DFT results

Compound; Space group; Theory; Remark; Energy of mixing from Pb2TiSnO6 and Sr2TiSnO6 in the R3m structure [meV/atom]
SrPbTiSnO6; R3m; MACE-MPA-0 (machine-learned potential); doubtful: the cell and its end members may not have kept one structure; -1.149